Simulation summary

HSE12 gives Pb₃SSe₂TeZn (Amm2) (remark: doubtful: it relaxed to a cell whose proportions differ from the given one's by over 8%) a ΔE_mix vs. Amm2 Pb₃ZnSTe₃ and Amm2 Pb₃ZnSSe₃ of 30.20 meV per atom.